First-principles data

At the HSE12 level, the (110) facet of tetragonal TaPdZn₂ (space group P4/mmm) (4.1-Å-thick slab) (remark: doubtful: the k-mesh, or the interpolation on it, may be too coarse) shows a work function of 4.28 eV.

According to HISS, a thin film exposing the (0001) face of V₂Ru (t_film ≈ 13 Å, surface ∥ parent {111}_cubic, outermost V → Cr) has a DOS within ~0.2 eV of EF of 0.430 states/eV per atom.

At the SevenNet-0 (machine-learned potential) level, orthorhombic Pb₃S₂Se (space group Immm) shows a V/N of 28.1 A^3/atom.

At the HISS level, Cd_Zn⁰ (site 3 of 6) in rhombohedral CdZn₆Se₇ (space group R3m) (42-site supercell) shows a calculated largest gap near EF of 2.372 eV and a calculated gap between the highest occupied and lowest unoccupied levels of 2.372 eV.

At the r²SCAN level, Lu substituting for Sc (8-fold site) in Sc4PtZn2Ga (space group R-3m) (1 in 16) shows a ΔE_sub of 0.15 eV.

At the mBEEF level, a (010) film of Mg2CuNiGe2 (about 12 Å thick ({001} on the underlying tetragonal axes), with Zn for the outermost Mg) shows a DOS within ~0.2 eV of EF of 0.441 states/eV per atom.

According to r2SCAN-L, Li_Fe in cubic Co₂FeSi (space group Fm-3m) (sublattice concentration 1/8) has a DOS within ~0.4 eV of EF of 0.491 states/eV per atom, a total spin magnetic moment of the cell of 40.72 μB and a highest spin magnetic moment among all atomic sites of 2.906 μB.

According to HISS, the (11-20) facet of trigonal Ta₂Nb₂CN (space group P3m1) (9.3-Å-thick slab) has a calculated band-gap energy of 0.00 eV.

At the r²SCAN level, Cᵢ⁰ in cubic V₁₅Rh (space group Pm-3m) (32-site supercell) shows a DOS within ~0.4 eV of EF of 1.195 states/eV per atom.

According to GGA-PBEsol, the (010) facet of monoclinic Pb₃CdSnTe₅ (space group Cm) (4.5-Å-thick slab) has a valence band maximum below the vacuum level of 4.94 eV.

According to GGA-PBEsol, the (10-10) facet of hexagonal CeRhPb (space group P-62m) (6.5-Å-thick slab) has a surface energy σ of 1.25 J/m2.

At the HSE06 level, TlLaIn2Cl6 (space group R3) shows a median energy of optical excitations of 7.485 eV.

According to r²SCAN, the (100) facet of tetragonal Y₃Fe₂B₂N₃ (space group I4/mmm) (3.4-Å-thick slab) has a work function of 2.94 eV.

According to HSE03, a neutral Ir-on-La antisite in La2Ir4GaAs3 (space group P-4m2) (30-atom cell) has a DOS within ~0.4 eV of EF of 0.405 states/eV per atom.

At the r2SCAN+rVV10 level, MoWNi8 (space group P2/m) shows a calculated band-gap energy of 0.00 eV.

According to GGA-PBEsol, the (100) facet of O'3-sodium nickel oxide (5.0-Å-thick slab) has a valence band maximum below the vacuum level of 6.47 eV.